Task: estimate the MACE-MPA-0 (machine-learned potential) result for Li2PtGa in F-43m (remark: without LO-TO splitting).
Answer: maximum zone-center phonon frequency (no LO-TO splitting) 393 1/cm

Task: estimate the r2SCAN result for NaTl-type lithium aluminide (-1% biaxial strain parallel to (111)) (remark: without LO-TO splitting).
Answer: maximum zone-center phonon frequency (no LO-TO splitting) 377 1/cm

Q: What does MACE-MPA-0 (machine-learned potential) give for Zn6S5Te in P3m1 (remark: without LO-TO splitting)?
A: The maximum zone-center phonon frequency (no LO-TO splitting) is 314 1/cm.

Task: estimate the PET-OMat-S (machine-learned potential) result for Co3Mn in Pm-3m (remark: without LO-TO splitting).
Answer: maximum zone-center phonon frequency (no LO-TO splitting) 266 1/cm